{"compound": "distrontium nitride", "space_group": "R3̄m", "method": "r²SCAN, from the Fermi surface", "⟨ωp⟩ [eV]": 2.61}
{"compound": "L12 Ni3Ge", "space_group": "Pm-3m", "method": "r²SCAN, from the Fermi surface", "⟨ωp⟩ [eV]": 1.91}
{"compound": "CaHf₃N₄", "space_group": "Cmmm", "method": "r²SCAN, from the Fermi surface", "⟨ωp⟩ [eV]": 6.05}
{"compound": "YCu2Ge2", "space_group": "I4/mmm", "method": "r²SCAN+rVV10, from the Fermi surface", "⟨ωp⟩ [eV]": 4.75}
{"compound": "Y₅Ge₂Sb₂", "space_group": "Cmce", "method": "r²SCAN, from the Fermi surface", "⟨ωp⟩ [eV]": 1.81}
{"compound": "V₄AlSn", "space_group": "Cmmm", "method": "r²SCAN, from the Fermi surface", "⟨ωp⟩ [eV]": 2.09}
{"compound": "YZr₃N₄", "space_group": "Pm3̄m", "method": "r²SCAN, from the Fermi surface", "⟨ωp⟩ [eV]": 7.27}
{"compound": "HfZrPt₆", "space_group": "P4/mmm", "method": "r²SCAN, from the Fermi surface", "⟨ωp⟩ [eV]": 2.20}
{"compound": "δ-AuSn", "space_group": "P63/mmc", "method": "r²SCAN, from the Fermi surface", "⟨ωp⟩ [eV]": 7.35}
{"compound": "V₂SiC", "space_group": "P6₃/mmc", "method": "r²SCAN, from the Fermi surface", "⟨ωp⟩ [eV]": 3.49}
{"compound": "TaCo₅", "space_group": "Cmmm", "method": "r²SCAN+rVV10, from the Fermi surface", "⟨ωp⟩ [eV]": 3.96}
{"compound": "TaAu3", "space_group": "I4/mmm", "method": "r²SCAN, from the Fermi surface", "⟨ωp⟩ [eV]": 4.37}
{"compound": "CaIrB", "space_group": "Pnma", "method": "r²SCAN, from the Fermi surface", "⟨ωp⟩ [eV]": 3.63}
{"compound": "SrNiGe₂", "space_group": "Cmcm", "method": "r²SCAN, from the Fermi surface", "⟨ωp⟩ [eV]": 4.49}
{"compound": "orthorhombic molybdenum monoboride", "method": "r²SCAN, from the Fermi surface", "⟨ωp⟩ [eV]": 6.87}
{"compound": "HgGeTe", "space_group": "P3m1", "method": "r²SCAN+rVV10, from the Fermi surface", "⟨ωp⟩ [eV]": 3.60}
{"compound": "Pr₂Ni₂Cd", "space_group": "P4/mbm", "method": "r²SCAN, from the Fermi surface", "⟨ωp⟩ [eV]": 3.41}
{"compound": "CoBe₂", "space_group": "Cmcm", "method": "r²SCAN, from the Fermi surface", "⟨ωp⟩ [eV]": 4.89}
{"compound": "Tc₅Si₃", "space_group": "I4/mcm", "method": "r²SCAN, from the Fermi surface", "⟨ωp⟩ [eV]": 2.92}
{"compound": "Rb₂Tl₂Br₅", "space_group": "Ima2", "method": "r²SCAN+rVV10, from the Fermi surface", "⟨ωp⟩ [eV]": 1.76}
{"compound": "alpha-moly disilicide", "method": "r²SCAN+rVV10, from the Fermi surface", "⟨ωp⟩ [eV]": 2.34}
{"compound": "SrPtIn2", "space_group": "Cmcm", "method": "r²SCAN, from the Fermi surface", "⟨ωp⟩ [eV]": 4.22}
{"compound": "WRh₅", "space_group": "P6̄2m", "method": "r²SCAN, from the Fermi surface", "⟨ωp⟩ [eV]": 5.12}
{"compound": "Sc2Pt", "space_group": "Pnma", "method": "r²SCAN, from the Fermi surface", "⟨ωp⟩ [eV]": 2.15}
{"compound": "LiAg₂Al", "space_group": "Fm3̄m", "method": "r²SCAN, from the Fermi surface", "⟨ωp⟩ [eV]": 8.57}
{"compound": "Sr₃Ge₄O₁₂", "space_group": "Im3̄m", "method": "r²SCAN, from the Fermi surface", "⟨ωp⟩ [eV]": 2.04}
{"compound": "Sc₂HfN", "space_group": "P6₃/mmc", "method": "r²SCAN, from the Fermi surface", "⟨ωp⟩ [eV]": 2.15}
{"compound": "W₅Al", "space_group": "Cmmm", "method": "r²SCAN, from the Fermi surface", "⟨ωp⟩ [eV]": 3.95}
{"compound": "CrB-type VB", "space_group": "Cmcm", "method": "r²SCAN, from the Fermi surface", "⟨ωp⟩ [eV]": 4.13}
{"compound": "CsPt₂Bi₂", "space_group": "I4/mmm", "method": "r²SCAN+rVV10, from the Fermi surface", "⟨ωp⟩ [eV]": 4.38}
{"compound": "Mo2OsB2", "space_group": "Pnnm", "method": "r²SCAN, from the Fermi surface", "⟨ωp⟩ [eV]": 3.77}
{"compound": "LaLuPt", "space_group": "P4/nmm", "method": "r²SCAN+D4, from the Fermi surface", "⟨ωp⟩ [eV]": 4.15}